DFT results

DFT (PBEsol) predicts that AgLaYAl (No. 216) has a formation energy of -0.29 eV/atom.